Formula  Space group  Case  Theory  Remark  Result
3C-carborundum  No. 216  Be dopant on a C site (Be_C), defect charge +4, off-center Be resembling an interstitial next to a vacancy, scattering by free carriers excluded, 1e20 defects per cm³  r²SCAN + T-matrix and Boltzmann transport  this method missed its lab check on dopants that give free carriers; the defect's scattering is probably a little low  average inverse phonon lifetime due to defects at 2 THz 0.31 ns⁻¹; average inverse phonon lifetime due to defects at 3 THz 2.0 ns⁻¹; average inverse phonon lifetime due to defects at 4 THz 9.3 ns⁻¹; average inverse phonon lifetime due to defects at 6 THz 250 ns⁻¹; average inverse phonon lifetime due to defects at 8 THz 160 ns⁻¹; average inverse phonon lifetime due to defects at 12 THz 140 ns⁻¹
corundum-type gallia  -  As dopant on an O site (As_O), q = -1, n_def = 1 × 10²⁰ cm⁻³, no scattering by free carriers  PBEsol (partly with r²SCAN force constants) + T-matrix and Boltzmann transport  the same calculation in r2SCAN missed its lab check on dopants that give free carriers; the defect's scattering is probably a little low  average inverse phonon lifetime due to defects at 1.5 THz 28 ns⁻¹; average inverse phonon lifetime due to defects at 2 THz 170 ns⁻¹; average inverse phonon lifetime due to defects at 3 THz 190 ns⁻¹; average inverse phonon lifetime due to defects at 4 THz 130 ns⁻¹; average inverse phonon lifetime due to defects at 6 THz 140 ns⁻¹; average inverse phonon lifetime due to defects at 8 THz 180 ns⁻¹